Calculated properties

PET-OMAD-S (machine-learned potential) gives GaBSb2 in P3m1 a formation enthalpy of 0.27 eV per atom. r2SCAN+D4 predicts that CuAu-ordered GaAlAs2 in P-4m2 (+3% uniaxial strain along [100]) has a hole conductivity effective mass (directional harmonic mean) of 0.199 m₀, a strain energy E_s of 7.288 meV atom⁻¹ and a uniaxial stress σ (positive in tension) of 3.398 GPa.